When monoclinic NiPd₃AlGe₃ (Pm) is calculated with r2SCAN meta-GGA, the magnetic moment is 0.00 μB per atom.
We ran r2SCAN meta-GGA on tetragonal PaV₂Si₂C (I4/mmm) and found that its magnetic moment is 0.00 μB per atom.
We ran r²SCAN+U on monoclinic La₂GaAlO₆ (C2/m) and found that its magnetic moment is 0.00 μB per atom.
We ran HSE06+D3 on tetragonal RbMgAs (P4/nmm) and found that its magnetic moment is 0.00 μB per atom.
We ran r²SCAN+rVV10 on monoclinic Sc₂ZrTe₄ (P2₁/m) and found that its magnetic moment is 0.00 μB per atom.
When zircon-type holmium arsenate is calculated with r²SCAN+rVV10 (remark: 4f moments left out), the magnetic moment is 0.00 μB per atom.
We ran r2SCAN meta-GGA on tetragonal Ti₃TaN₄ (I4/mmm) and found that its magnetic moment is 0.00 μB per atom.
We ran r2SCAN meta-GGA on rhombohedral Ba₆Pd₅ (R3̄) and found that its magnetic moment is 0.00 μB per atom.